With transition-state theory on rev-vdW-DF2//r2SCAN+rVV10, we obtain for the reaction O-W(NtBu)2(NMe2)* + O3 → O-W(NtBu)2(NMeCH2-OOOH)* (oxidant's insertion; following O-H* + W(NtBu)2(NMe2)2 → O-W(NtBu)2(NMe2)* + HNMe2; the grafted W is bonded to one O of the surface) on hydroxylated (101) surface of α-cristobalite SiO$_2$, 4.9 OH nm⁻², all single silanols (surface cell area 1.63 nm²) (remark: not checked against measurements; a higher saddle may lie on the way; a lower path may exist; one determinant describes ozone poorly) a common logarithm of the barrier-crossing frequency per free site, in s⁻¹, from the gas at 1 Torr and 300 °C of 4.3 and a common logarithm of the barrier-crossing frequency per free site, in s⁻¹, from the gas at 1 Torr and 400 °C of 4.0.